DFT results

Calculations on SrNiCuZn [R3m] with DFT-r2SCAN (remark: without LO-TO splitting) yield a top zone-centre optical mode of 243 cm⁻¹. With DFT-r2SCAN, we obtain for NiRhAl2 [I-4m2] a DOS within ~0.2 eV of EF of 0.466 states/eV per atom and an average Fermi velocity of 4.857 10⁵ m/s.